Relaxed structures from a DFT study of a Ga vacancy near the interface of Al2O3 on In0.5Ga0.5As(110)

They can include metastable forms and reference structures, such as a clean host or a free molecule. Learned potentials proposed many of the starting structures, and made any amorphous part.

A periodic cell (Al60As54Ga29H4In24O90, charge -1), relaxed in r2SCAN:
261
Lattice="11.849 0 0 0 12.4576 0 0.4713 -0.3127 30.4117" pbc="T T T"
As 1.617 4.117 0.14
As 1.591 8.231 0.182
As 7.341 8.267 0.177
As 1.595 12.427 0.314
As 7.797 4.156 0.441
Ga 3.059 6.188 0.486
Ga 9.048 1.913 0.662
Ga 8.878 6.465 0.675
Ga 8.915 10.039 0.728
Ga 2.698 10.292 0.832
As 7.699 12.289 0.789
Ga 2.719 2.085 0.874
H 8.497 12.3 2.077
In 0.191 4.123 2.366
In 0.246 8.214 2.448
In 6.082 4.159 2.511
In 6.032 8.201 2.473
In 0.131 12.35 2.51
As 10.453 2.025 2.645
As 4.417 2.108 2.625
As 4.396 6.158 2.579
As 10.407 6.195 2.571
As 4.372 10.246 2.612
As 10.41 10.233 2.649
In 5.811 12.39 2.701
As 1.653 4.101 4.587
As 7.618 4.087 4.635
As 1.701 8.199 4.63
As 7.591 8.218 4.6
As 1.691 12.378 4.634
Ga 3.026 2.036 4.71
Ga 8.963 2.002 4.673
Ga 3.09 6.136 4.672
Ga 8.999 6.163 4.659
Ga 3.033 10.286 4.707
Ga 8.957 10.292 4.676
As 7.564 12.381 4.672
As 10.32 1.985 6.737
In 11.923 4.06 6.701
As 4.409 6.124 6.745
As 10.323 6.138 6.74
In 6.013 8.201 6.722
In 11.919 8.212 6.695
As 4.418 10.291 6.734
As 10.327 10.3 6.721
In 11.932 12.381 6.72
As 4.398 2.005 6.765
In 6.031 4.065 6.758
In 6.002 12.385 6.793
As 1.664 -0.084 8.807
As 7.598 -0.084 8.839
As 1.631 4.047 8.818
As 7.601 4.038 8.845
Ga 3.011 6.116 8.801
Ga 8.96 6.115 8.843
As 1.658 8.211 8.778
As 7.606 8.204 8.799
Ga 3.025 10.285 8.787
Ga 8.958 10.302 8.801
Ga 3.034 1.995 8.86
Ga 9.014 1.974 8.882
As 4.4 6.097 10.834
As 4.427 10.295 10.797
In 11.869 -0.044 10.877
As 4.43 1.978 10.91
In 11.837 3.944 10.913
As 10.326 6.108 10.909
In 5.983 8.182 10.88
In 11.902 8.195 10.867
As 10.314 10.285 10.851
In 6.059 -0.102 11
As 10.177 1.936 11.037
In 6.068 4.048 11.015
Ga 3.081 10.266 12.85
Ga 8.781 10.377 12.832
As 1.692 -0.118 12.926
As 7.794 0.156 12.908
Ga 3.037 6.084 12.884
As 1.699 8.195 12.905
As 7.583 8.204 12.95
Ga 3.072 1.967 12.996
As 1.662 4.013 12.97
As 7.714 3.963 13.027
Ga 8.889 6.092 12.97
As 4.528 10.345 14.839
As 10.25 10.254 14.795
In 11.778 -0.088 14.88
In 11.897 8.259 14.949
As 10.235 1.962 14.968
As 4.364 6.105 14.965
As 10.405 6.102 14.99
In 5.971 8.168 15.019
In 6.224 -0.054 15.073
As 4.46 1.985 15.115
In 11.932 3.946 15.098
In 6.079 4.047 15.07
Ga 2.618 6.448 16.66
Ga 3.001 10.313 16.727
Ga 8.919 10.136 16.847
As 1.593 -0.09 16.929
Ga 2.815 2.033 16.986
Ga 9.011 5.928 16.998
As 7.877 -0.108 17.134
As 7.937 3.72 17.064
As 1.37 8.476 17.136
As 7.56 7.976 17.165
As 1.525 4.277 17.315
Ga 9.853 1.736 17.364
H 3.974 10.411 17.979
O 3.583 6.658 18.314
O 10.336 10.001 18.253
H 7.228 3.954 18.401
O 10.945 2.863 18.533
O 3.424 1.456 18.899
O 10.006 5.535 18.897
O 10.489 0.537 18.999
O 4.96 4.08 19.121
Al 11.422 4.495 19.142
Al 11.002 11.369 19.137
Al 2.136 0.159 19.273
Al 3.761 5.292 19.381
Al 3.879 7.86 19.557
Al 7.058 8.442 19.59
O 5.184 9.038 19.559
Al 9.756 9.121 19.692
O 8.051 9.888 19.654
O 0.786 11.197 19.736
O 8.79 7.683 19.892
Al 11.232 1.853 20.002
Al 4.035 2.696 19.983
O 6.284 11.615 19.991
O 3.214 11.297 20.236
O 1.145 1.357 20.3
Al 6.257 4.034 20.337
O 2.773 4.082 20.253
Al 9.013 6.043 20.255
O 2.317 8.384 20.344
Al 4.88 10.639 20.273
O 5.958 2.314 20.381
O 0.729 5.721 20.406
O 7.352 5.414 20.539
O 4.516 6.504 20.512
Al 1.898 10.126 20.517
O 11.309 8.569 20.644
Al 6.337 0.697 20.741
O 10.077 10.774 20.725
Al 8.131 11.205 20.743
O 11.027 3.633 20.806
Al 0.807 7.42 20.882
O 8.073 0.536 21.078
O 6.699 7.954 21.37
Al 1.651 4.611 21.506
Al 5.943 6.322 21.583
O 10.691 1.187 21.682
O 3.587 2.148 21.68
Al 1.902 1.786 21.819
O 5.452 4.493 21.891
O 9.831 5.946 21.888
Al 11.193 9.976 21.938
O 5.293 0.427 22.076
O 1.204 9.984 22.14
O 5.004 10.215 22.06
Al 9.03 1.41 22.22
Al 10.226 4.219 22.266
O 7.771 10.497 22.37
Al 6.464 9.265 22.515
O 8.768 3.143 22.607
O 1.18 3.192 22.563
O 2.625 5.445 22.717
O 0.582 7.095 22.7
O 1.445 0.498 22.978
Al 4.854 1.985 22.998
Al 10.642 7.17 22.998
Al 11.498 0.43 23.058
O 10.431 8.899 23.148
O 5.211 6.588 23.162
Al 4.78 11.613 23.216
Al 4.33 5.026 23.311
O 11.044 11.254 23.277
O 8.946 0.443 23.704
O 11.153 4.398 23.742
Al 1.982 9.674 23.697
O 2.907 8.19 23.807
O 6.471 1.972 23.901
Al 1.975 6.632 23.912
Al 7.968 11.386 23.931
O 4.113 0.735 24.148
Al 7.618 3.305 24.107
O 4.294 3.427 24.052
O 3.237 10.889 24.127
O 6.143 8.748 24.152
O 6.271 11.682 24.186
Al 0.49 3 24.324
O 11.199 1.562 24.372
Al 4.54 7.653 24.386
Al 2.374 0.575 24.502
O 6.969 4.771 24.641
O 10.156 6.743 24.63
Al 10.729 10.043 24.572
O 3.604 6.041 24.904
O 0.712 9.689 24.893
O 8.871 10.269 24.936
O 2.086 2.242 24.985
Al 9.518 1.277 25.23
Al 6.01 0.657 25.279
O 8.842 2.922 25.346
Al 11.257 5.353 25.277
O 0.925 6.415 25.395
Al 3.713 2.811 25.593
O 12.114 3.853 25.88
Al 6.569 8.532 25.872
O 2.079 -0.202 26.046
O 7.736 0.469 25.96
Al 3.349 11.025 25.963
O 7.543 7.036 26.055
O 4.836 8.194 26.106
Al 9.294 7.054 26.159
O 5.027 1.81 26.339
Al 6.877 5.331 26.27
O 10.785 10.333 26.342
O 4.951 11.489 26.305
Al 3.795 5.627 26.635
O 3.008 4.006 26.753
O 10.209 5.662 26.765
O 2.536 9.713 26.813
Al 0.664 9.96 26.753
Al 9.001 10.115 26.77
O 10.104 1.422 26.88
O 7.151 9.838 26.905
Al 9.004 3.065 27.149
O 5.393 5.453 27.051
Al 1.198 6.839 27.146
Al 1.339 3.682 27.289
O 9.466 8.392 27.288
O 2.918 6.978 27.431
O 7.753 4.329 27.472
Al 3.759 8.576 27.505
O 12.158 8.296 27.575
Al 7.942 0.354 27.727
Al 5.778 10.749 27.688
Al 1.775 0.319 27.832
O 0.958 1.974 27.821
O 0.753 5.297 27.957
O 0.505 11.46 27.95
O 9.096 11.475 27.971
Al 4.976 1.227 28.09
O 6.301 -0.107 28.297
O 3.411 0.562 28.258
Al 11.099 1.861 28.25
O 8.052 2.008 28.262
O 10.421 3.516 28.312
Al 10.866 5.223 28.359
O 4.759 9.593 28.467
Al 10.679 8.267 28.63
Al 6.966 3.343 28.847
Al 10.737 11.488 28.8
O 5.441 2.601 29.01
O 10.514 6.62 29.353
O 10.703 0.713 29.506
O 10.589 9.822 29.498
H 4.593 5.882 29.741

A periodic cell (Al60As54Ga29H4In24O90, net moment 1 μB), relaxed in r2SCAN:
261
Lattice="11.849 0 0 0 12.4576 0 0.4713 -0.3127 30.4117" pbc="T T T"
As 1.614 4.105 0.113
As 1.563 8.219 0.164
As 7.314 8.247 0.15
As 1.573 12.422 0.306
As 7.78 4.14 0.427
Ga 3.039 6.186 0.459
Ga 9.019 1.889 0.651
Ga 8.854 6.446 0.65
Ga 8.886 10.009 0.726
Ga 2.717 2.072 0.839
Ga 2.679 10.282 0.783
As 7.678 12.268 0.805
H 8.488 12.283 2.085
In 0.163 4.119 2.325
In 0.213 8.215 2.42
In 6.002 8.2 2.431
In 6.05 4.161 2.464
As 10.382 6.192 2.546
In 0.091 12.348 2.483
As 10.424 2.027 2.632
As 4.396 2.108 2.606
As 4.368 6.16 2.556
As 4.351 10.25 2.561
As 10.378 10.23 2.651
In 5.787 12.391 2.692
As 1.624 4.113 4.55
Ga 8.926 2.022 4.647
As 7.578 4.102 4.594
Ga 3.049 6.154 4.632
Ga 8.96 6.172 4.606
As 1.671 8.223 4.598
As 7.561 8.234 4.561
Ga 3.003 10.309 4.632
As 1.654 12.393 4.603
Ga 2.992 2.046 4.672
Ga 8.92 10.309 4.667
As 7.531 12.398 4.682
In 11.885 4.083 6.647
In 11.858 8.245 6.63
In 11.891 -0.037 6.679
As 4.363 2.028 6.738
As 10.274 2.017 6.715
In 5.978 4.099 6.692
As 4.364 6.162 6.709
As 10.288 6.161 6.677
In 5.967 8.234 6.655
As 4.386 10.333 6.655
As 10.281 10.343 6.725
In 5.978 -0.037 6.806
Ga 2.925 10.316 8.631
Ga 2.96 6.163 8.747
As 7.57 8.247 8.734
As 1.578 8.25 8.722
As 1.589 -0.04 8.793
Ga 2.979 2.034 8.802
As 1.6 4.087 8.765
As 7.569 4.096 8.765
Ga 8.931 6.162 8.758
Ga 8.899 10.345 8.795
As 7.58 -0.009 8.889
Ga 9.015 2.064 8.874
As 4.332 10.305 10.612
As 4.349 6.153 10.787
As 10.356 6.16 10.783
In 5.939 8.223 10.784
In 11.826 8.321 10.815
In 5.849 -0.044 10.87
In 11.781 0.082 10.867
As 4.371 2.095 10.885
In 11.845 3.974 10.861
In 6.055 4.133 10.912
As 10.191 10.403 10.893
As 10.08 2.069 11.071
Ga 2.997 10.343 12.642
Ga 9.008 6.069 12.838
Ga 2.969 6.184 12.82
As 1.636 8.298 12.837
As 1.638 -0.014 12.896
As 7.69 4.012 12.944
As 7.546 8.043 12.864
Ga 8.735 10.17 12.922
Ga 3.049 2.047 12.982
As 1.627 4.096 12.97
As 6.753 11.747 13.316
As 4.772 10.52 14.353
In 11.744 0.106 14.872
As 4.307 6.218 14.877
As 10.463 6.293 14.888
In 5.926 8.239 14.907
As 10.211 10.422 14.853
In 6.068 4.262 15
In 11.963 8.494 14.976
As 4.463 2.166 15.146
In 11.883 4.049 15.089
As 10.137 2.133 15.187
In 6.606 0.673 15.544
Ga 3.406 10.696 16.505
Ga 8.732 6.32 16.564
Ga 2.656 6.478 16.679
As 1.705 0.001 16.834
As 1.825 8.782 16.919
Ga 8.899 10.404 16.92
Ga 2.83 2.151 17.039
As 7.45 8.347 17.068
As 7.5 4.376 17.239
As 1.466 4.332 17.29
Ga 10.023 1.619 17.544
As 7.961 0.16 17.67
H 4.484 10.823 17.65
H 6.447 5.333 17.779
O 10.323 9.941 18.261
O 3.506 6.561 18.38
O 10.905 2.844 18.791
O 3.44 1.439 18.874
O 10.785 0.452 18.976
O 10.067 5.419 19.136
Al 2.197 0.093 19.244
O 4.866 4.048 19.191
Al 11.052 11.242 19.191
Al 11.51 4.516 19.26
Al 3.628 5.223 19.519
O 5.136 8.994 19.544
Al 3.841 7.796 19.584
Al 7.027 8.407 19.597
Al 9.731 9.019 19.686
O 8.07 9.817 19.717
O 0.867 11.116 19.658
O 8.709 7.584 19.778
Al 4.011 2.639 20.026
Al 11.407 1.741 20.087
O 6.321 11.525 20.089
O 3.265 11.23 20.184
O 5.992 2.264 20.343
O 2.665 3.942 20.314
O 0.858 5.762 20.331
Al 8.971 5.978 20.303
O 2.296 8.353 20.348
Al 4.909 10.574 20.335
O 1.268 1.234 20.382
Al 6.208 3.99 20.355
Al 1.934 10.085 20.529
O 7.298 5.362 20.597
O 4.453 6.461 20.574
O 11.272 8.511 20.646
Al 6.391 0.66 20.741
O 10.109 10.742 20.735
Al 8.133 11.153 20.784
Al 0.806 7.392 20.922
O 11.478 3.723 21.015
O 8.129 0.486 21.103
O 6.663 7.907 21.374
Al 1.451 4.456 21.54
Al 5.907 6.26 21.617
O 10.765 1.159 21.709
O 3.661 2.054 21.708
Al 1.999 1.672 21.921
O 5.375 4.412 21.9
O 9.807 5.903 21.954
Al 11.183 9.917 21.964
O 5.389 0.392 22.119
O 1.204 9.942 22.138
O 5.008 10.165 22.108
Al 9.09 1.358 22.239
Al 10.319 4.205 22.313
O 7.789 10.433 22.408
O 8.872 3.1 22.594
Al 6.473 9.207 22.55
O 1.29 3.022 22.736
O 2.518 5.342 22.724
O 0.552 7.056 22.718
O 1.504 0.371 23.047
Al 4.912 1.952 23.036
Al 11.557 0.369 23.109
Al 10.625 7.121 23.052
O 5.176 6.495 23.194
O 10.42 8.851 23.173
Al 4.233 4.95 23.3
O 11.045 11.203 23.291
Al 4.825 11.584 23.258
O 8.98 0.399 23.723
Al 1.992 9.632 23.708
O 11.23 4.352 23.792
O 2.894 8.13 23.803
O 6.529 1.957 23.934
Al 1.946 6.566 23.922
Al 8 11.34 23.958
Al 7.709 3.271 24.109
O 4.304 3.372 24.099
O 4.16 0.681 24.168
O 6.141 8.667 24.172
O 3.257 10.837 24.16
O 6.309 11.638 24.236
O 11.24 1.48 24.428
Al 0.552 2.907 24.418
Al 4.519 7.579 24.406
Al 2.431 0.478 24.574
O 7.103 4.76 24.608
Al 10.741 9.995 24.6
O 10.171 6.688 24.682
O 3.552 5.98 24.908
O 0.723 9.649 24.906
O 8.889 10.222 24.966
O 2.128 2.127 25.107
Al 6.076 0.642 25.294
Al 9.555 1.212 25.266
Al 11.28 5.288 25.33
O 8.905 2.867 25.362
O 0.923 6.37 25.43
Al 3.741 2.751 25.651
O 12.139 3.786 25.949
Al 6.568 8.465 25.894
O 7.783 0.427 25.983
Al 3.367 10.919 26.002
O 7.554 6.985 26.091
O 4.834 8.118 26.126
O 2.103 12.15 26.107
Al 6.91 5.271 26.242
Al 9.304 6.992 26.202
O 4.958 11.391 26.346
O 5.072 1.745 26.369
O 10.798 10.272 26.37
Al 3.792 5.563 26.633
O 3.023 3.946 26.804
O 10.213 5.593 26.806
O 2.541 9.616 26.845
Al 0.677 9.905 26.778
Al 9.01 10.05 26.798
O 10.124 1.363 26.922
O 7.162 9.767 26.927
O 5.402 5.352 26.977
Al 9.03 3.01 27.172
Al 1.211 6.788 27.176
O 9.477 8.334 27.325
Al 1.365 3.623 27.367
O 7.761 4.265 27.464
O 2.934 6.902 27.465
Al 3.772 8.496 27.542
O 12.166 8.242 27.604
Al 5.795 10.675 27.721
Al 7.967 0.298 27.753
Al 1.796 0.251 27.88
O 0.976 1.906 27.88
O 0.76 5.255 27.997
O 0.513 11.395 27.987
O 9.107 11.412 27.997
Al 5.005 1.156 28.116
O 6.327 -0.175 28.319
O 3.434 0.515 28.297
Al 11.116 1.803 28.291
O 8.063 1.957 28.282
O 10.434 3.458 28.359
Al 10.878 5.167 28.396
O 4.772 9.515 28.506
Al 10.694 8.218 28.659
Al 6.965 3.294 28.835
Al 10.746 11.433 28.823
O 5.45 2.539 29.037
O 10.512 6.57 29.386
O 10.694 0.657 29.542
O 10.59 9.772 29.534
H 4.585 5.884 29.725

A periodic cell (Al60As54Ga29H4In24O90, net moment 1 μB), relaxed in r2SCAN:
261
Lattice="11.849 0 0 0 12.4576 0 0.4713 -0.3127 30.4117" pbc="T T T"
As 1.649 4.128 0.107
As 1.614 8.238 0.164
As 7.351 8.275 0.174
As 1.621 12.439 0.3
As 7.814 4.162 0.435
Ga 3.086 6.2 0.461
Ga 9.062 1.916 0.649
Ga 8.888 6.473 0.671
Ga 8.925 10.044 0.728
Ga 2.753 2.098 0.844
Ga 2.724 10.299 0.804
As 7.714 12.294 0.783
H 8.515 12.31 2.069
In 0.216 4.132 2.327
In 0.268 8.223 2.425
In 6.104 4.168 2.496
In 6.049 8.21 2.464
In 0.157 12.358 2.491
As 10.48 2.034 2.622
As 4.442 2.119 2.605
As 4.419 6.165 2.558
As 10.432 6.202 2.557
As 10.436 10.242 2.637
As 4.39 10.253 2.596
In 5.825 12.396 2.68
Ga 8.989 2.005 4.639
As 1.679 4.111 4.55
As 7.65 4.096 4.616
Ga 3.115 6.144 4.641
Ga 9.026 6.172 4.638
As 1.727 8.209 4.608
As 7.623 8.228 4.586
Ga 8.978 10.307 4.65
As 1.721 12.386 4.616
As 7.588 12.39 4.645
Ga 3.051 2.048 4.682
Ga 3.059 10.295 4.687
In 11.934 4.054 6.641
In 11.92 8.234 6.645
In 0.119 -0.067 6.697
As 4.446 2.012 6.731
As 10.34 1.982 6.702
In 6.065 4.079 6.729
As 4.441 6.139 6.713
As 10.349 6.143 6.726
In 6.047 8.21 6.698
As 4.461 10.301 6.713
As 10.341 10.321 6.701
In 6.042 -0.064 6.763
As 1.675 4.042 8.728
Ga 2.971 6.142 8.705
As 1.665 8.253 8.721
As 1.722 -0.082 8.781
As 7.636 -0.047 8.822
Ga 3.08 2.005 8.804
As 7.656 4.04 8.82
Ga 8.975 6.136 8.814
As 7.633 8.22 8.802
Ga 3.08 10.292 8.762
Ga 8.96 10.335 8.762
Ga 9.106 1.984 8.872
In 11.913 0.068 10.818
In 11.944 3.886 10.821
In 5.972 4.09 10.836
As 4.294 6.093 10.753
As 10.48 6.094 10.811
In 5.956 8.1 10.826
In 11.969 8.242 10.839
As 4.474 10.268 10.806
As 10.368 10.335 10.792
In 6.074 -0.109 10.94
As 4.442 1.96 10.904
As 10.188 2 11.056
Ga 3.099 10.285 12.836
Ga 9.063 10.866 12.777
As 1.698 -0.116 12.914
Ga 3.025 6.07 12.873
As 1.74 8.203 12.881
As 7.67 0.303 12.954
Ga 3.078 1.971 12.995
As 1.664 3.998 12.962
As 7.259 4.839 13.042
Ga 9.379 6.039 12.976
As 7.307 7.391 13
As 10.225 10.214 14.789
As 4.521 10.287 14.847
In 11.778 -0.071 14.872
In 11.965 8.291 14.913
As 10.184 1.961 15.026
In 6.166 -0.108 15.083
As 4.46 1.967 15.125
In 12.005 3.846 15.13
As 4.199 6.091 15.054
As 10.565 6.067 15.095
In 5.882 8.069 15.117
In 5.946 4.113 15.258
Ga 2.495 6.463 16.743
Ga 2.985 10.288 16.742
As 1.602 -0.091 16.921
Ga 8.897 10.123 16.86
Ga 2.826 2.032 17.011
Ga 9.021 5.927 17.017
As 7.867 -0.121 17.139
As 7.923 3.738 17.07
As 7.563 7.966 17.182
As 1.292 8.519 17.177
Ga 9.898 1.726 17.422
As 1.51 4.247 17.373
H 3.964 10.392 17.983
O 3.542 6.669 18.342
O 10.317 10.009 18.253
H 7.178 4.064 18.361
O 10.916 2.874 18.573
O 3.42 1.456 18.903
O 9.995 5.537 18.903
O 10.5 0.542 18.999
O 4.958 4.086 19.134
Al 11.418 4.505 19.181
Al 10.996 11.366 19.15
Al 2.128 0.158 19.285
Al 3.76 5.299 19.403
Al 3.878 7.867 19.581
Al 7.055 8.446 19.614
O 5.186 9.045 19.567
Al 9.754 9.124 19.703
O 8.047 9.895 19.658
O 0.786 11.204 19.734
O 8.785 7.686 19.897
Al 11.232 1.859 20.037
Al 4.029 2.699 19.994
O 6.281 11.627 19.987
O 3.211 11.298 20.236
O 1.143 1.361 20.311
O 2.77 4.089 20.267
Al 9.007 6.047 20.273
Al 4.881 10.647 20.29
O 5.959 2.316 20.383
Al 6.247 4.037 20.365
O 0.72 5.723 20.412
O 2.312 8.389 20.353
O 7.35 5.412 20.548
O 4.53 6.511 20.518
Al 1.893 10.13 20.529
O 11.307 8.577 20.645
O 10.077 10.778 20.728
Al 6.333 0.701 20.758
O 11.027 3.639 20.832
Al 8.127 11.206 20.759
Al 0.801 7.423 20.897
O 8.072 0.538 21.084
O 6.702 7.957 21.386
Al 1.647 4.614 21.524
Al 5.944 6.327 21.605
O 10.684 1.182 21.691
O 3.584 2.149 21.686
Al 1.901 1.787 21.836
O 5.447 4.5 21.908
O 9.828 5.949 21.899
Al 11.189 9.977 21.953
O 5.281 0.424 22.082
O 1.199 9.988 22.148
O 5.003 10.216 22.068
Al 9.023 1.412 22.235
Al 10.218 4.223 22.291
O 7.769 10.499 22.38
Al 6.461 9.268 22.535
O 8.761 3.145 22.617
O 1.178 3.194 22.575
O 2.623 5.453 22.726
O 0.577 7.097 22.707
O 1.44 0.497 22.988
Al 4.847 1.984 23.013
Al 10.639 7.17 23.017
Al 11.492 0.43 23.075
O 5.206 6.596 23.176
O 10.425 8.899 23.153
Al 4.772 11.613 23.23
Al 4.327 5.032 23.335
O 11.036 11.254 23.285
O 8.945 0.442 23.712
Al 1.978 9.676 23.709
O 11.152 4.402 23.759
O 2.903 8.191 23.817
O 6.466 1.968 23.904
Al 1.972 6.635 23.925
Al 7.965 11.388 23.949
Al 7.608 3.304 24.121
O 4.287 3.427 24.062
O 3.234 10.889 24.136
O 4.107 0.733 24.157
O 6.138 8.753 24.168
O 6.267 11.682 24.19
Al 0.488 3.001 24.343
O 11.192 1.567 24.381
Al 4.535 7.659 24.403
Al 2.368 0.574 24.515
O 6.955 4.772 24.646
O 10.153 6.744 24.644
Al 10.723 10.042 24.584
O 3.603 6.041 24.915
O 0.705 9.689 24.9
O 8.866 10.264 24.946
O 2.083 2.241 24.993
Al 9.509 1.278 25.241
Al 6.005 0.65 25.293
Al 11.256 5.354 25.295
O 8.835 2.923 25.354
O 0.922 6.419 25.405
Al 3.709 2.812 25.606
O 12.115 3.855 25.897
Al 6.566 8.533 25.888
O 7.736 0.463 25.964
Al 3.349 11.027 25.976
O 2.075 -0.205 26.057
O 7.539 7.037 26.063
O 4.833 8.197 26.122
Al 9.289 7.054 26.172
O 5.031 1.815 26.346
Al 6.872 5.333 26.278
O 4.953 11.494 26.31
O 10.781 10.337 26.352
Al 3.792 5.628 26.649
O 3.006 4.007 26.764
O 10.204 5.662 26.777
O 2.533 9.714 26.82
Al 0.661 9.964 26.762
Al 8.997 10.115 26.782
O 10.098 1.423 26.888
O 7.147 9.84 26.918
O 5.39 5.453 27.062
Al 9.002 3.07 27.158
Al 1.196 6.843 27.157
Al 1.341 3.686 27.312
O 9.462 8.393 27.298
O 2.916 6.98 27.441
O 7.751 4.333 27.478
Al 3.753 8.579 27.521
O 12.155 8.3 27.582
Al 7.942 0.356 27.734
Al 5.776 10.755 27.698
Al 1.776 0.319 27.847
O 0.958 1.973 27.829
O 0.749 5.304 27.968
O 0.503 11.461 27.958
O 9.093 11.477 27.98
Al 4.98 1.233 28.098
O 6.301 -0.102 28.304
O 3.415 0.569 28.255
Al 11.1 1.862 28.251
O 8.046 2.012 28.265
O 10.421 3.517 28.32
Al 10.864 5.224 28.369
O 4.75 9.604 28.48
Al 10.678 8.27 28.636
Al 10.736 11.491 28.802
Al 6.963 3.349 28.853
O 5.439 2.604 29.026
O 10.516 6.624 29.363
O 10.705 0.717 29.509
O 10.593 9.826 29.503
H 4.626 5.9 29.724
